Computed values

compound, space group, functional, result
LaSc3Al8, No. 156, r²SCAN, number of electrons in occupied 5d states per La atom 2.7; La 5d-band center vs. E_F (occupied states) -2.14 eV; number of electrons in occupied 4f states per La atom 0.2; La 4f-band center vs. E_F (occupied states) -1.36 eV; number of electrons in occupied 3d states per Sc atom 1.8; Sc 3d-band center vs. E_F (occupied states) -1.38 eV
PtCu5Au6, No. 71, r²SCAN, number of electrons in occupied 5d states per Pt atom 9.3; Pt 5d-band center vs. E_F (occupied states) -2.68 eV; number of electrons in occupied 3d states per Cu atom 9.8; Cu 3d-band center vs. E_F (occupied states) -2.44 eV; number of electrons in occupied 5d states per Au atom 9.7; Au 5d-band center vs. E_F (occupied states) -4.73 eV
Y6Zn23C, No. 225, r²SCAN, number of electrons in occupied 4d states per Y atom 2.7; number of electrons in occupied 3d states per Zn atom 10; Zn 3d-band center vs. E_F (occupied states) -7.61 eV; number of electrons in occupied 2p states per C atom 3.4; C 2p-band center vs. E_F (occupied states) -1.97 eV
Sr2CoWO6 (strontium cobalt tungstate), No. 12, r2SCAN+U, number of electrons in occupied 3d states per Co atom 7.2; normalized first moment of the occupied Co 3d projected density of states about the VBM -2.55 eV; number of electrons in occupied 5d states per W atom 3.0; normalized first moment of the occupied W 5d projected density of states about the VBM -5.00 eV; number of electrons in occupied 2p states per O atom 5.1; normalized first moment of the occupied O 2p projected density of states about the VBM -3.01 eV